First-principles data

Calculations on ordered Cd<sub>0.75</sub>Zn<sub>0.25</sub>Se<sub>0.5</sub>Te<sub>0.5</sub> (P3m1, #156) (-4.5% uniaxial strain along [0001]) with PBE yield an average strain perpendicular to the loading direction of 1.512 %.
Calculations on Ni<sub>2</sub>Cu<sub>3</sub> (R-3m, #166) (+2% uniaxial strain along [0001]) with PBEsol yield an average strain perpendicular to the loading direction of -0.469 %.
With PBEsol, we obtain for CaMg<sub>2</sub>Bi<sub>2</sub> (P-3m1, #164) (-0.5% uniaxial strain along [1-100]) an average strain perpendicular to the loading direction of 0.136 %.
Calculations on wurtzite aluminium arsenide (-3.6% uniaxial strain along [11-20]) with PBEsol yield an average strain perpendicular to the loading direction of 0.883 %.
With PBE, we obtain for BaSrRu2O6 (P4/mmm) (-1% uniaxial strain along [110]) an average strain perpendicular to the loading direction of 0.285 %.
Calculations on InGa2ScN4 (P3m1) (+0.5% uniaxial strain along [0001]) with PBEsol yield an average strain perpendicular to the loading direction of -0.135 %.
Calculations on glaserite-type K<sub>1.5</sub>Na<sub>0.5</sub>CrO<sub>4</sub> (-1% uniaxial strain along [0001]) with PBE yield an average strain perpendicular to the loading direction of 0.196 %.
With PBE, we obtain for α-manganese monotelluride (P6<sub>3</sub>/mmc, #194) (-1.5% uniaxial strain along [0001]) an average strain perpendicular to the loading direction of 0.465 %.
With PBEsol, we obtain for CoAl<sub>4</sub> (I4/m, #87) (-0.8% uniaxial strain along [001]) an average strain perpendicular to the loading direction of 0.247 %.
Calculations on Fe<sub>4</sub>CoNi<sub>3</sub> (I4/mmm, #139) (+3% uniaxial strain along [001]) with PBEsol yield an average strain perpendicular to the loading direction of -1.204 %.
Calculations on TaNbTiN<sub>3</sub> (P-6m2, #187) (-1% uniaxial strain along [11-20]) with PBE yield an average strain perpendicular to the loading direction of 0.225 %.
Calculations on ordered Cd<sub>0.25</sub>Zn<sub>0.75</sub>S<sub>0.5</sub>Se<sub>0.5</sub> (P3m1, #156) (-2.4% uniaxial strain along [1-100]) with PBE yield an average strain perpendicular to the loading direction of 0.722 %.